DFT results

LiMg2In2 (C2/m) by r2SCAN → net magnetic moment 0.00 μB per atom
NaScO2 (Fd-3m) by r²SCAN+rVV10 → net magnetic moment 0.00 μB per atom
MgPtSn (P6₃mc, No. 186) by r2SCAN → net magnetic moment 0.00 μB per atom
CsCl-type FeRh by PBEsol → net magnetic moment 0.00 μB per atom [experimental value: saturation moment per atom = 1.85 μB (CsCl-type, polycrystal, 52.0 at.% Rh; high-temperature ferromagnetic phase, extrapolated to 0 K, magnetization)]
Au2BiP2 (Cmcm) by r2SCAN → net magnetic moment 0.00 μB per atom
NaZnAs (P6₃/mmc, No. 194) by r2SCAN → net magnetic moment 0.00 μB per atom
Ca₃In₂N₄ (Pnnm, No. 58) by HSE06 → net magnetic moment 0.00 μB per atom
AgAu₃ (I4/mmm, No. 139) by r2SCAN → net magnetic moment 0.00 μB per atom